DFT results

AgCd₂InS₄ (Cm)
functional: MPB, on r²SCAN with the gap of HSE06
smallest centre-to-centre separation of a waveguide pair at λ = 1310 nm: 1474 nm